Calculated properties

r2SCAN+rVV10 run on amorphous HfO2 with 6.7 F per nm², surface Hf atom (bonded to 4 O and 2 F, and to F of the adsorbate; 3.2 Å below the adsorbate-free surface's top heavy atom) beside intact adsorbed SiF4, coverage 0.84 per nm² (remark: one small patch, and a learned potential made the glass; the surface is metastable, as it has a lower form; a bond of the surface opens) finished: shortest Hf–O bond length = 2.00 Å, longest Hf–O bond length = 2.38 Å, shortest Hf–F bond length = 2.08 Å, longest Hf–F bond length = 2.15 Å, Hf–F(ads) bond length = 2.20 Å